Calculated properties

unsupported 10-cation-layer HfO2 (110) slab cleaved from the monoclinic P21/c phase, pristine surface; r2SCAN+rVV10 (remark: not checked against measurements); γ_surf (mean of both faces): 1.90 J m-2; energy with respect to the bulk monoclinic (P21/c) phase: 450.1 meV per cation; absolute vacuum-level difference between the two surfaces: 0.00 eV
free-standing ZrO2 slab (parent phase: polar orthorhombic Pca21, orientation: (101), cation layers: 8), biaxially strained by +1.5%, positive and negative faces capped with OH⁻ and H⁺ respectively, 1 of each per 38 Å² cell, polar axis [001]; r2SCAN+rVV10 (remark: not checked against measurements); γ_surf (mean of both faces, relative to the equally strained crystal and free H2O at 0 K): 1.42 J m-2; energy relative to the bulk monoclinic (P21/c) phase without strain and free H2O at 0 K: 475.7 meV per cation; excess energy of the equally strained parent bulk over the zero-strain bulk monoclinic polymorph (P21/c): 51.6 meV per cation; reaction energy ΔE per +/− charge pair deposited on the surfaces of the adsorbate-free slab, with H2O as reactant (negative if downhill): -3.123 eV